Relaxed structures from a DFT study of these cases:
- a Ga vacancy with added 3 H near the interface of Al2O3 on GaN(0001)
- a Ga vacancy near the interface of Al2O3 on GaN(0001)

They can include metastable forms and reference structures, such as a clean host or a free molecule. Learned potentials proposed many of the starting structures, and made any amorphous part.

A periodic cell (Al52Ga74H7N75O79, charge +6), relaxed in r2SCAN:
287
Lattice="11.4785 0 0 -0.4415 11.47 0 -0.3313 -0.3754 23.6772" pbc="T T T"
N 7.872 5.51 0.045
N 0.814 10.109 0.032
N 0.353 1.729 0.149
N 8.758 2.466 0.097
N 2.548 4.036 0.075
N 10.966 4.81 0.13
N 6.559 0.181 0.23
N 4.764 6.279 0.184
N 6.979 8.561 0.162
N 3.929 9.367 0.197
N 9.161 10.91 0.249
N 1.702 7.08 0.256
N 10.052 7.85 0.29
Ga 5.192 1.501 0.641
Ga 7.375 3.75 0.649
Ga 2.174 2.224 0.655
Ga 10.485 3.036 0.746
Ga 4.331 4.486 0.743
Ga 2.584 10.656 0.678
Ga 10.965 11.384 0.71
Ga 8.317 0.747 0.83
Ga 1.236 5.265 0.789
Ga 9.585 6.023 0.792
Ga 6.571 6.763 0.772
Ga 3.494 7.585 0.819
Ga 0.35 8.367 0.794
Ga 5.692 9.84 0.816
Ga 8.699 9.108 0.865
N 2.127 2.249 2.642
N 11.383 -0.021 2.669
N 5.224 1.478 2.65
N 10.511 3.011 2.715
N 7.416 3.752 2.671
N 4.326 4.522 2.726
N 1.235 5.3 2.749
N 2.594 10.686 2.651
N 8.308 0.714 2.78
N 9.623 6.047 2.761
N 6.539 6.816 2.756
N 3.439 7.596 2.782
N 0.362 8.377 2.753
N 8.738 9.121 2.813
N 5.668 9.881 2.777
Ga 0.816 10.205 3.146
Ga 6.532 0.213 3.345
Ga 3.464 1.006 3.262
Ga 0.371 1.752 3.294
Ga 8.743 2.509 3.343
Ga 5.665 3.247 3.304
Ga 2.561 4.017 3.324
Ga 7.851 5.519 3.334
Ga 4.771 6.306 3.346
Ga 3.882 9.399 3.319
Ga 10.949 4.782 3.366
Ga 1.663 7.082 3.36
Ga 10.071 7.833 3.357
Ga 6.974 8.596 3.396
Ga 9.2 10.91 3.354
H 0.878 9.269 5.135
N 0.863 10.281 5.114
N 6.548 0.202 5.337
N 3.459 1.036 5.256
N 0.381 1.725 5.292
N 8.76 2.479 5.332
N 5.658 3.252 5.295
N 2.558 4.02 5.316
N 7.824 5.519 5.316
N 1.643 7.066 5.348
N 10.017 7.791 5.338
N 3.843 9.418 5.336
N 10.95 4.767 5.356
N 4.742 6.34 5.351
N 6.971 8.619 5.383
N 9.237 10.886 5.362
Ga 2.563 10.763 5.793
Ga -0.039 -0.05 5.858
Ga 8.332 0.69 5.94
Ga 5.216 1.481 5.9
Ga 2.122 2.255 5.938
Ga 10.525 2.974 5.945
Ga 7.416 3.738 5.928
Ga 4.33 4.524 5.882
Ga 6.532 6.817 5.921
Ga 3.406 7.617 5.903
Ga 5.63 9.896 5.93
Ga 1.242 5.244 5.98
Ga 9.563 5.986 5.956
Ga 8.755 9.108 5.984
Ga 0.181 7.904 6.227
N 2.15 10.809 7.8
N 8.391 0.63 7.929
N 5.16 1.395 7.891
N 2.104 2.275 7.947
N 10.541 2.931 7.942
N 7.416 3.719 7.906
N 4.327 4.455 7.862
N 9.614 6.016 7.934
N 6.59 6.826 7.905
N 3.215 7.82 7.882
N 5.523 9.897 7.934
N -0.131 11.287 7.87
N 1.229 5.291 7.982
N 0.267 8.265 8.014
N 8.766 9.111 7.966
H 4.032 7.509 8.4
N 0.948 10.731 8.433
Ga 6.562 0.189 8.505
Ga 8.754 2.444 8.527
Ga 5.662 3.161 8.495
Ga 6.953 8.652 8.511
Ga 3.69 9.616 8.473
Ga 3.413 1.097 8.645
Ga 2.565 4.055 8.572
Ga 10.918 4.761 8.588
Ga 7.907 5.496 8.571
Ga 5.087 5.975 8.593
Ga 9.296 10.839 8.633
Ga 0.402 1.787 8.686
Ga 1.555 7.093 8.676
Ga 10.05 7.792 8.676
H 2.308 9.141 10.071
N 6.5 0.276 10.445
N 5.594 3.247 10.425
N 4.776 6.347 10.417
N 3.259 9.389 10.384
N 8.717 2.478 10.468
N 2.572 4.049 10.533
N 7.789 5.538 10.533
N 7.033 8.694 10.454
N 3.346 0.976 10.593
N 10.851 4.767 10.569
N 10.078 7.752 10.641
N 9.285 10.918 10.584
N 0.335 1.681 10.652
N 1.626 7.084 10.661
Ga 7.355 3.728 11.068
Ga 4.353 4.546 11.104
Ga 1.174 5.261 11.097
Ga 6.53 6.891 11.102
Ga 3.436 7.557 11.131
Ga 8.302 0.734 11.153
Ga 5.166 1.51 11.162
Ga 10.427 2.982 11.153
Ga 8.854 9.127 11.169
Ga 5.977 10.045 11.184
Ga 2.086 2.319 11.255
Ga 9.503 6.004 11.344
Ga 2.431 10.792 11.445
Ga 0.266 8.183 11.539
O 0.656 10.094 11.492
Ga 11.293 0.022 11.57
H 8.244 0.49 12.672
O 6.606 7.49 12.812
O 5.272 10.047 12.819
O 7.241 3.314 12.861
O 4.766 4.683 12.927
O 1.015 5.133 12.899
O 3.963 7.542 12.86
O 4.969 1.644 12.979
O 9.171 9 13.008
O 1.764 2.566 13.066
O 10.286 2.973 13.062
O 8.954 6.137 13.166
O 2.56 11.029 13.308
O 0.212 7.854 13.418
O -0.088 0.145 13.576
Al 8.146 7.695 13.697
Al 5.554 3.176 13.784
Al 0.328 3.711 13.777
Al 8.614 2.873 13.905
Al 4.122 6.068 13.87
Al 5.32 8.414 13.86
Al 4.268 11.047 13.956
Al 0.838 6.358 14.241
Al 10.49 8.966 14.406
Al 1.1 11.21 14.356
Al 2.619 2.562 14.616
O 8.537 1.254 14.704
O 11.008 5.13 14.739
O 2.579 6.128 14.679
O 6.99 8.607 14.865
Al 10.112 0.438 14.971
O 4.08 3.473 15.019
Al 9.249 5.675 14.971
O 5.135 6.882 15.025
O 4.346 9.53 14.972
O 5.214 0.647 15.246
O 6.617 2.921 15.237
O 8.899 3.949 15.202
O 9.582 7.568 15.175
O 0.581 9.775 15.26
O 9.411 10.207 15.304
O 1.209 3.372 15.374
O 2.096 1.032 15.452
Al 6.93 1.153 15.644
O 7.523 5.889 15.747
Al 7.919 9.614 16.017
Al 6.512 7.29 16.174
O 10.758 1.398 16.322
O 0.782 6.485 16.307
Al 7.442 4.138 16.363
Al 2.527 6.525 16.408
Al -0.105 4.964 16.514
O 7.004 11.002 16.455
Al 0.936 2.029 16.706
O 2.582 8.268 16.727
Al 4.102 9.205 16.671
Al 4.327 3.951 16.757
Al 4.658 0.913 16.914
Al 0.99 9.147 16.907
O 9.817 5.753 16.988
O 7.944 8.237 17.128
Al 9.583 7.524 17.158
O 5.302 8.037 17.336
O 6.276 1.494 17.363
O 3.779 2.375 17.384
O 5.913 4.466 17.387
O 3.203 5.22 17.361
O 10.808 8.801 17.421
O -0.003 3.5 17.511
O 4.015 10.751 17.554
Al 9.833 2.374 17.739
O 8.599 3.669 17.735
Al 7.275 0.288 18.072
O 8.819 0.983 18.297
O 1.555 1.45 18.285
O 1.582 9.858 18.456
Al 9.105 5.181 18.702
O 9.709 7.196 19.013
Al 5.075 7.662 19.068
Al 10.307 9.287 19.115
Al 3.309 2.349 19.156
Al 5.897 4.634 19.23
Al 1.576 -0.041 19.258
O 1.637 6.665 19.301
O 8.71 10.077 19.32
O 5.995 10.79 19.273
O -0.584 10.99 19.267
O 10.59 2.156 19.393
Al 0.323 3.437 19.44
O 2.131 3.736 19.355
Al 2.911 5.361 19.367
O 4.636 5.996 19.38
O 3.758 8.803 19.429
O 10.745 4.93 19.474
Al 4.176 10.626 19.464
Al 9.921 0.489 19.608
O 3.476 0.576 19.63
O 4.834 3.268 19.701
O 7.567 5.144 19.672
Al 1.952 8.448 19.651
Al -0.205 6.657 19.835
O 6.511 8.049 19.926
Al 7.163 9.62 19.864
O 0.136 8.497 20.084
O 1.616 -0.302 21.134
O 9.3 0.631 21.316
O 6.755 2.09 21.318
O 0.529 3.58 21.332
O 3.021 5.193 21.297
O 4.022 10.6 21.363
O 3.367 2.305 21.472
O 5.817 4.795 21.511
O 2.058 8.62 21.472
Al 5.273 2.953 21.554
O 8.983 3.86 21.579
Al 7.623 5.129 21.637
O 10.806 6.324 21.569
O 7.266 9.725 21.626
Al 3.195 0.456 21.669
O 8.037 6.908 21.718
O 4.849 7.633 21.743
O 10.046 9.27 21.732
Al 0.489 9.575 21.76
Al 8.368 2.137 21.879
Al 2.232 3.679 21.864
Al 10.619 4.526 21.923
Al 6.645 8.05 21.895
Al 4.48 5.901 21.995
Al 3.682 8.977 22.021
Al 9.636 7.533 22.135
Al 8.771 10.488 22.1
H 0.004 1.37 22.803
H 6.266 -0.237 22.885
H 1.384 6.727 22.912
N 3.121 0.547 23.626
N 5.273 2.883 23.629

A periodic cell (Al52Ga74H7N75O79, charge +6), relaxed in r2SCAN:
287
Lattice="11.4785 0 0 -0.4415 11.47 0 -0.3313 -0.3754 23.6772" pbc="T T T"
N 7.876 5.48 0.032
N 0.807 10.079 0.033
N 8.755 2.443 0.092
N 2.546 4.001 0.066
N 10.965 4.78 0.121
N 6.985 8.543 0.15
N 6.563 0.164 0.224
N 0.352 1.688 0.162
N 4.763 6.258 0.212
N 3.921 9.341 0.242
N 1.711 7.054 0.302
N 10.047 7.827 0.284
N 9.169 10.892 0.257
Ga 5.188 1.47 0.652
Ga 2.171 2.189 0.658
Ga 10.485 3 0.738
Ga 7.377 3.724 0.652
Ga 4.331 4.44 0.718
Ga 2.553 10.634 0.7
Ga 8.322 0.726 0.835
Ga 1.232 5.22 0.775
Ga 9.586 5.997 0.78
Ga 6.596 6.744 0.752
Ga 0.337 8.351 0.793
Ga 5.711 9.827 0.804
Ga 10.973 11.344 0.752
Ga 3.502 7.559 0.853
Ga 8.7 9.093 0.862
N 2.125 2.21 2.641
N 5.213 1.437 2.661
N 10.508 2.965 2.703
N 7.413 3.729 2.674
N 4.332 4.458 2.687
N 1.228 5.236 2.741
N 9.623 6.016 2.741
N 6.581 6.8 2.723
N 0.334 8.332 2.745
N 2.541 10.659 2.674
N 10.961 11.393 2.711
N 8.311 0.694 2.78
N 8.729 9.111 2.802
N 5.689 9.872 2.759
N 3.442 7.564 2.914
Ga 3.449 0.972 3.295
Ga 0.371 1.713 3.308
Ga 5.671 3.2 3.32
Ga 2.576 3.964 3.314
Ga 10.922 4.733 3.347
Ga 4.864 6.195 3.266
Ga 1.575 7.014 3.301
Ga 3.905 9.472 3.265
Ga 0.794 10.12 3.297
Ga 6.543 0.201 3.362
Ga 8.742 2.484 3.352
Ga 7.869 5.491 3.351
Ga 10.031 7.805 3.353
Ga 6.98 8.58 3.402
Ga 9.202 10.893 3.376
Ga 3.443 7.566 5.158
N 0.788 10.106 5.238
N 6.548 0.192 5.345
N 3.443 0.962 5.282
N 0.383 1.726 5.299
N 8.752 2.471 5.333
N 5.657 3.233 5.305
N 2.584 3.979 5.286
N 10.919 4.741 5.318
N 7.86 5.527 5.324
N 4.813 6.276 5.265
N 10.031 7.814 5.312
N 3.863 9.416 5.303
N 1.635 7.034 5.405
N 6.973 8.616 5.378
N 9.241 10.894 5.373
Ga 2.493 10.675 5.834
Ga -0.008 -0.058 5.868
Ga 5.204 1.459 5.925
Ga 2.134 2.221 5.95
Ga 7.423 3.746 5.939
Ga 4.337 4.513 5.913
Ga 1.207 5.159 5.873
Ga 6.561 6.812 5.946
Ga 0.261 8.401 5.926
Ga 5.638 9.89 5.947
Ga 8.334 0.686 5.956
Ga 10.513 2.958 5.954
Ga 9.618 6.038 5.964
Ga 8.764 9.111 5.981
H 3.94 7.812 7.095
Ga 1.704 7.067 7.761
N 2.204 10.744 7.849
N 8.405 0.645 7.939
N 5.171 1.44 7.908
N 10.555 2.937 7.945
N 7.427 3.747 7.908
N 4.336 4.56 7.879
N 1.236 5.24 7.886
N 9.63 6.046 7.936
N 6.562 6.854 7.916
N 0.359 8.321 7.868
N 5.559 9.915 7.945
N -0.093 11.276 7.908
N 2.127 2.272 7.95
N 3.514 7.667 8.007
N 8.825 9.117 7.965
Ga 6.568 0.222 8.512
Ga 8.756 2.469 8.527
Ga 5.648 3.256 8.495
Ga 7.002 8.657 8.507
N 0.958 10.624 8.453
Ga 3.422 1.061 8.633
Ga 2.597 4.061 8.557
Ga 10.924 4.78 8.571
Ga 7.871 5.545 8.557
Ga 4.839 6.296 8.553
Ga 10.168 7.811 8.621
Ga 3.772 9.527 8.554
Ga 9.325 10.855 8.633
Ga 0.421 1.776 8.681
H 1.381 7.359 9.931
H 2.28 9.167 10.069
N 5.595 3.27 10.43
N 3.226 9.382 10.421
N 6.508 0.295 10.453
N 8.721 2.504 10.467
N 2.573 4.078 10.525
N 7.798 5.563 10.528
N 4.766 6.384 10.463
N 7.058 8.71 10.456
N 3.348 0.983 10.596
N 10.863 4.786 10.553
N 10.128 7.784 10.623
N 9.293 10.941 10.59
N 0.342 1.7 10.656
N 1.596 7.125 10.902
Ga 8.31 0.76 11.15
Ga 10.432 3.001 11.141
Ga 7.357 3.755 11.064
Ga 4.369 4.587 11.09
Ga 1.166 5.251 11.116
Ga 6.528 6.902 11.093
Ga 5.169 1.532 11.157
Ga 2.097 2.339 11.248
Ga 3.466 7.592 11.186
Ga 8.876 9.14 11.15
Ga 6.018 10.067 11.199
Ga 9.51 6.032 11.314
Ga 2.427 10.813 11.464
Ga 11.287 0.057 11.591
O 0.644 10.124 11.553
Ga 0.203 8.243 11.689
H 8.26 0.524 12.673
O 6.61 7.509 12.81
O 5.277 10.052 12.821
O 7.24 3.326 12.859
O 4.756 4.684 12.936
O 1.005 5.137 12.92
O 3.95 7.562 12.92
O 4.98 1.639 12.982
O 9.21 9.002 13.006
O 1.767 2.575 13.066
O 10.283 2.982 13.056
O 8.97 6.16 13.157
O 2.562 11.038 13.328
O 0.209 7.863 13.523
O -0.093 0.175 13.603
Al 8.153 7.714 13.685
Al 5.552 3.18 13.779
Al 0.32 3.709 13.784
Al 8.612 2.873 13.897
Al 4.128 6.066 13.891
Al 5.327 8.417 13.871
Al 4.276 11.057 13.956
Al 0.842 6.342 14.285
Al 1.098 11.226 14.37
Al 10.486 8.971 14.469
Al 2.614 2.571 14.62
O 8.537 1.26 14.718
O 2.586 6.108 14.707
O 10.996 5.127 14.759
O 7 8.608 14.872
Al 10.109 0.443 14.984
O 4.077 3.471 15.03
Al 9.24 5.679 14.958
O 5.148 6.878 15.041
O 4.36 9.538 14.981
O 6.61 2.921 15.238
O 8.893 3.952 15.195
O 9.569 7.564 15.202
O 5.211 0.65 15.254
O 0.578 9.806 15.294
O 9.402 10.213 15.327
O 1.197 3.37 15.382
O 2.099 1.043 15.468
Al 6.925 1.157 15.651
O 7.529 5.884 15.764
Al 7.911 9.614 16.036
Al 6.518 7.287 16.181
O 10.759 1.394 16.341
O 0.785 6.463 16.329
Al 7.441 4.132 16.36
Al 2.529 6.514 16.432
Al -0.118 4.952 16.53
O 6.992 11.001 16.463
Al 0.941 2.024 16.717
O 2.582 8.262 16.733
Al 4.104 9.2 16.673
Al 4.327 3.94 16.764
Al 4.652 0.906 16.918
Al 0.996 9.153 16.925
O 9.814 5.745 17.029
O 7.939 8.237 17.149
Al 9.576 7.516 17.177
O 5.302 8.033 17.344
O 6.268 1.495 17.373
O 3.773 2.366 17.395
O 5.913 4.457 17.393
O 3.204 5.207 17.385
O 10.814 8.789 17.427
O 0.002 3.493 17.53
O 4.013 10.744 17.562
Al 9.831 2.349 17.745
O 8.597 3.644 17.731
Al 7.262 0.285 18.08
O 8.812 0.964 18.306
O 1.557 1.441 18.304
O 1.591 9.848 18.476
Al 9.098 5.14 18.707
O 9.721 7.225 19.042
Al 5.074 7.65 19.07
Al 10.303 9.255 19.131
Al 3.303 2.33 19.163
Al 5.892 4.619 19.23
Al 1.572 -0.057 19.273
O 1.639 6.65 19.314
O 8.711 10.066 19.329
O 5.99 10.78 19.283
O -0.584 10.967 19.275
O 10.586 2.135 19.397
Al 0.318 3.417 19.446
O 2.131 3.721 19.38
Al 2.913 5.345 19.377
O 4.638 5.985 19.396
O 3.76 8.787 19.44
O 10.733 4.917 19.498
Al 4.173 10.608 19.472
Al 9.918 0.463 19.611
O 3.477 0.558 19.646
O 4.828 3.257 19.708
O 7.563 5.124 19.674
Al 1.96 8.433 19.668
Al -0.202 6.647 19.847
O 6.505 8.041 19.937
Al 7.162 9.613 19.869
O 0.151 8.489 20.103
O 1.615 -0.322 21.147
O 9.304 0.613 21.321
O 6.758 2.072 21.306
O 0.523 3.553 21.335
O 3.018 5.179 21.313
O 4.021 10.575 21.382
O 3.371 2.281 21.482
O 5.811 4.777 21.527
O 2.063 8.595 21.495
Al 5.274 2.93 21.553
O 8.98 3.839 21.574
Al 7.62 5.106 21.638
O 10.815 6.309 21.582
O 7.269 9.712 21.631
Al 3.196 0.432 21.678
O 8.035 6.886 21.715
O 10.042 9.25 21.732
O 4.845 7.617 21.766
Al 0.487 9.553 21.763
Al 8.367 2.117 21.874
Al 2.229 3.653 21.852
Al 10.615 4.506 21.911
Al 6.647 8.034 21.886
Al 4.477 5.885 22.008
Al 9.632 7.514 22.13
Al 3.679 8.957 22.051
Al 8.777 10.473 22.107
H 0.001 1.305 22.817
H 6.271 -0.242 22.879
H 1.422 6.715 22.957
N 3.119 0.513 23.637
N 5.279 2.847 23.622

A periodic cell (Al52Ga74H7N75O79, charge +5, net moment 1 μB), relaxed in r2SCAN:
287
Lattice="11.4785 0 0 -0.4415 11.47 0 -0.3313 -0.3754 23.6772" pbc="T T T"
N 7.874 5.497 0.037
N 0.356 1.731 0.147
N 8.759 2.459 0.099
N 2.546 4.015 0.078
N 10.969 4.8 0.14
N 0.821 10.098 0.079
N 6.557 0.175 0.238
N 4.771 6.268 0.173
N 1.718 7.051 0.233
N 6.988 8.553 0.155
N 3.953 9.355 0.189
N 9.153 10.905 0.234
N 10.045 7.83 0.267
Ga 5.195 1.499 0.666
Ga 2.18 2.21 0.679
Ga 7.372 3.741 0.664
Ga 4.332 4.477 0.747
Ga 0.344 8.297 0.749
Ga 2.638 10.654 0.653
Ga 10.936 11.402 0.684
Ga 8.312 0.742 0.841
Ga 10.481 3.028 0.765
Ga 1.243 5.242 0.804
Ga 9.579 6.008 0.8
Ga 6.575 6.754 0.775
Ga 3.507 7.573 0.817
Ga 5.708 9.831 0.834
Ga 8.704 9.099 0.865
N 11.387 -0.042 2.678
N 5.209 1.463 2.666
N 2.125 2.224 2.658
N 10.51 2.989 2.723
N 7.408 3.742 2.674
N 4.319 4.511 2.716
N 1.233 5.286 2.749
N 6.539 6.809 2.744
N 0.361 8.337 2.734
N 2.62 10.667 2.656
N 8.308 0.701 2.781
N 9.618 6.036 2.758
N 3.441 7.585 2.764
N 8.739 9.116 2.804
N 5.664 9.872 2.781
Ga 0.838 10.161 2.769
Ga 3.455 0.987 3.319
Ga 0.372 1.736 3.336
Ga 5.653 3.239 3.326
Ga 2.561 4.002 3.346
Ga 6.526 0.204 3.369
Ga 8.734 2.498 3.364
Ga 10.945 4.768 3.379
Ga 7.841 5.512 3.353
Ga 4.773 6.294 3.356
Ga 1.687 7.057 3.39
Ga 10.051 7.819 3.38
Ga 6.971 8.587 3.41
Ga 3.892 9.366 3.365
Ga 9.191 10.899 3.39
H 0.525 9.779 4.59
N 6.525 0.2 5.339
N 3.41 0.956 5.293
N 0.36 1.707 5.311
N 8.737 2.476 5.336
N 5.629 3.241 5.298
N 2.541 4.004 5.316
N 10.933 4.758 5.348
N 7.822 5.527 5.317
N 4.743 6.331 5.325
N 1.648 7.046 5.348
N 10.038 7.807 5.345
N 3.83 9.392 5.346
N 6.962 8.623 5.373
N 9.217 10.898 5.37
N 0.728 10.032 5.549
Ga 5.184 1.467 5.932
Ga 7.394 3.744 5.938
Ga 4.313 4.532 5.914
Ga 6.519 6.821 5.947
Ga 2.512 10.671 5.913
Ga -0.078 -0.036 5.984
Ga 8.301 0.69 5.967
Ga 2.109 2.239 5.963
Ga 10.502 2.974 5.962
Ga 1.218 5.256 5.976
Ga 9.577 6.014 5.952
Ga 3.406 7.591 5.953
Ga 8.745 9.109 5.984
Ga 5.612 9.895 5.962
Ga 0.291 8.193 6.069
N 8.367 0.637 7.949
N 5.159 1.458 7.9
N 2.103 2.276 7.945
N 10.513 2.943 7.945
N 7.392 3.733 7.899
N 4.305 4.568 7.87
N 9.555 6.003 7.918
N 6.52 6.862 7.908
N 3.358 7.636 7.926
N 5.517 9.921 7.933
N 2.224 10.78 7.916
N 0.233 -0.091 7.971
N 1.19 5.269 7.968
N 0.247 8.145 7.989
N 8.765 9.126 7.963
H 0.475 9.096 8.327
Ga 6.519 0.219 8.543
Ga 8.723 2.46 8.531
Ga 5.608 3.268 8.485
Ga 2.573 4.045 8.536
Ga 7.792 5.528 8.539
Ga 4.741 6.361 8.479
Ga 6.932 8.672 8.511
Ga 3.406 1.039 8.596
Ga 10.876 4.76 8.564
Ga 1.658 7.026 8.614
Ga 9.961 7.741 8.622
Ga 3.718 9.424 8.559
N 0.93 10.696 8.561
Ga 9.307 10.864 8.631
Ga 0.387 1.766 8.656
N 5.579 3.291 10.416
N 4.728 6.386 10.41
N 6.46 0.281 10.497
N 8.701 2.482 10.476
N 2.576 4.038 10.505
N 7.755 5.554 10.51
N 6.972 8.731 10.456
N 3.754 9.445 10.517
N 3.347 0.985 10.566
N 10.834 4.79 10.552
N 1.647 7.082 10.611
N 9.991 7.76 10.588
N 9.277 10.918 10.6
N 0.328 1.715 10.655
Ga 7.336 3.745 11.037
Ga 1.187 5.233 11.02
Ga 6.473 6.91 11.031
Ga 10.41 3.006 11.142
Ga 4.353 4.612 11.064
Ga 3.448 7.626 11.126
Ga 5.612 9.963 11.06
Ga 8.234 0.718 11.158
Ga 5.146 1.572 11.165
Ga 2.103 2.313 11.231
Ga 8.748 9.148 11.157
Ga 9.448 5.993 11.298
Ga 2.64 10.748 11.313
Ga 0.196 8.015 11.385
O 0.713 10.026 11.53
Ga 11.225 0.122 11.559
H 0.861 9.852 12.477
H 8.333 0.582 12.688
O 0.997 5.112 12.84
O 6.551 7.418 12.79
O 7.245 3.379 12.854
O 4.701 4.763 12.918
O 3.856 7.559 12.914
O 5.341 10.035 12.891
O 4.802 1.877 12.952
O 1.768 2.558 13.043
O 9.134 8.96 12.994
O 10.311 2.997 13.074
O 8.991 6.14 13.163
O 0.204 7.895 13.31
O 2.551 10.935 13.255
O -0.049 0.104 13.545
Al 8.085 7.655 13.637
Al 5.546 3.299 13.749
Al 0.376 3.692 13.792
Al 5.302 8.369 13.837
Al 8.621 2.901 13.884
Al 4.011 6.083 13.911
Al 4.243 10.889 13.994
Al 0.815 6.373 14.059
Al 10.445 8.96 14.378
Al 1.143 11.215 14.38
Al 2.719 2.543 14.539
O 8.558 1.286 14.714
O -0.379 5.217 14.821
O 2.436 6.177 14.759
O 6.98 8.55 14.847
Al 10.115 0.433 14.944
O 4.091 3.566 15.027
Al 9.269 5.702 14.966
O 5.089 6.844 15.041
O 4.321 9.446 15.018
O 5.199 0.623 15.165
O 6.624 2.935 15.199
O 8.949 3.969 15.187
O 9.643 7.559 15.204
O 0.587 9.757 15.237
O 1.28 3.314 15.338
O 9.389 10.208 15.258
O 2.208 1.011 15.433
Al 6.915 1.151 15.575
O 7.512 5.877 15.69
Al 7.903 9.587 15.974
Al 6.489 7.258 16.155
O 10.817 1.362 16.282
Al 7.455 4.132 16.326
O 6.986 10.982 16.391
Al 2.432 6.507 16.509
Al -0.164 5.026 16.627
Al 0.986 2.042 16.664
Al 4.085 9.163 16.713
Al 4.643 0.9 16.845
Al 4.343 3.973 16.759
O 0.732 6.484 16.778
O 2.559 8.258 16.758
Al 0.969 9.135 16.92
O 9.712 5.758 17.035
O 7.94 8.235 17.114
Al 9.593 7.552 17.185
O 6.269 1.475 17.296
O 5.305 8.009 17.349
O 3.797 2.375 17.354
O 5.94 4.468 17.389
O 3.23 5.224 17.402
O 10.771 8.89 17.411
O -0.012 3.476 17.474
O 4.014 10.752 17.535
Al 9.862 2.322 17.687
O 8.597 3.596 17.701
Al 7.275 0.273 18.005
O 8.839 0.934 18.241
O 1.573 1.439 18.255
O 1.591 9.858 18.464
Al 9.079 5.071 18.682
O 9.766 7.316 19.041
Al 3.303 2.338 19.111
Al 5.089 7.651 19.08
Al 10.307 9.265 19.141
Al 5.9 4.618 19.232
O 6.003 10.801 19.24
Al 1.576 -0.045 19.256
O 2.125 3.72 19.346
O -0.578 10.986 19.294
O 10.582 2.146 19.366
Al 0.314 3.432 19.422
O 10.745 4.944 19.415
Al 2.927 5.342 19.388
O 4.656 5.988 19.412
O 1.684 6.664 19.402
O 3.779 8.811 19.424
O 8.719 10.09 19.37
Al 4.183 10.64 19.445
Al 9.912 0.472 19.596
O 3.474 0.578 19.629
O 4.822 3.26 19.69
O 7.579 5.114 19.666
Al 1.976 8.453 19.672
Al -0.179 6.665 19.82
O 6.527 8.055 19.924
Al 7.157 9.636 19.863
O 0.176 8.518 20.114
O 1.626 -0.298 21.148
O 9.3 0.635 21.311
O 6.758 2.092 21.311
O 0.524 3.581 21.318
O 3.04 5.155 21.307
O 4.045 10.608 21.353
O 3.381 2.296 21.49
O 5.829 4.777 21.504
O 2.087 8.642 21.495
Al 5.268 2.942 21.558
O 8.995 3.851 21.573
O 10.807 6.304 21.55
O 7.252 9.73 21.628
Al 3.209 0.457 21.665
Al 7.629 5.113 21.65
O 8.036 6.895 21.705
O 4.861 7.624 21.733
O 10.055 9.264 21.744
Al 0.504 9.573 21.759
Al 8.368 2.131 21.884
Al 2.232 3.657 21.87
Al 10.625 4.517 21.944
Al 6.654 8.046 21.892
Al 4.493 5.888 21.987
Al 3.716 8.983 22.017
Al 9.636 7.518 22.109
Al 8.768 10.484 22.082
H 0.012 1.383 22.802
H 6.261 -0.24 22.894
H 1.411 6.682 22.889
N 3.13 0.543 23.626
N 5.275 2.873 23.631
